First-principles data

When BaPtTe2 (P4/mbm) is calculated with DFT-r2SCAN, the total magnetic moment per atom is 0.00 μB per atom. We ran DFT-r2SCAN on Ta$_{6}$Mn$_{23}$ (Fm-3m) and found that its total magnetic moment per atom is 0.86 μB per atom. When Rb$_{3}$Rh$_{4}$F$_{16}$ (P-4m2) is calculated with DFT-r2SCAN, the total magnetic moment per atom is 0.04 μB per atom. When Co$_{5}$AlSi$_{2}$ (Immm) is calculated with DFT-r2SCAN, the total magnetic moment per atom is 0.72 μB per atom.